{"compound": "hexagonal Ru6BSi2", "space_group": "P-62m", "method": "SevenNet-0 (machine-learned potential)", "ΔH_f [eV atom⁻¹]": -0.35}
{"compound": "trigonal Ba2SiNbS6", "space_group": "P-3m1", "method": "MACE-MPA-0 (machine-learned potential)", "ΔH_f [eV atom⁻¹]": -1.24}
{"compound": "tetragonal Sr2HfTiO6", "space_group": "P4mm", "method": "SevenNet-0 (machine-learned potential)", "ΔH_f [eV atom⁻¹]": -3.28}
{"compound": "CuFe2Co2Ni7", "space_group": "P-4m2", "method": "MACE-MPA-0 (machine-learned potential)", "ΔH_f [eV atom⁻¹]": -0.03}
{"compound": "trigonal PbGeSi4", "space_group": "P3m1", "method": "r2SCAN", "ΔH_f [eV atom⁻¹]": 0.21}
{"compound": "rhombohedral Sc2ZnO4", "space_group": "R3m", "method": "r2SCAN", "remark": "doubtful: it includes the strain energy of another functional's geometry", "ΔH_f [eV atom⁻¹]": -3.14}
{"compound": "monoclinic CrS2O6", "space_group": "P2_1/c", "method": "PBE+U", "ΔH_f [eV atom⁻¹]": -1.73}
{"compound": "hexagonal CaCdSn", "space_group": "P-62m", "method": "PBE+D3(BJ)", "ΔH_f [eV atom⁻¹]": -0.54}